Calculated properties

We ran r2SCAN molecular dynamics on a recoiling Si atom in Si3N4 (β-Si3N4 structure, bonded to 4 N, 182-atom cell at 0 K, kicked along [-0.9 -0.1 1 -0.09], 56° from pointing at a bonded neighbour, on a line that passes 1.3 Å from the N atom 3.0 Å ahead) (remark: not checked against measurements; the damage is inferred, as a replacement chain ran right across the periodic cell) and found that its minimum recoil energy to leave any persistent lattice defect is 77.5 eV and its displacement threshold T_d for generating any Frenkel pair is 77.5 eV.